Compound, Symmetry, Method, Compression modulus [GPa]
PtNiAgAl3, P3m1, PET-OMat-S (machine-learned potential), 120
rhombohedral ZrSHCl, R3m, PET-OMat-S+D3(BJ) (machine-learned potential), 51
monoclinic MgCd4SeTe4, Cm, GGA-PBEsol, 42
orthorhombic LaRh2Zn5, Immm, PET-MAD-S 1.6 (machine-learned potential), 81
tetragonal Ta2MoGa, P4/mmm, GGA-PBEsol, 210
Ti2CoCu3Al2, Pm, PET-OMat-S (machine-learned potential), 130
monoclinic Cd2Zn4S3Se3, Cm, Stillinger-Weber (force field), 68
MoCo3Al2, P4/mmm, PET-OMat-S (machine-learned potential), 198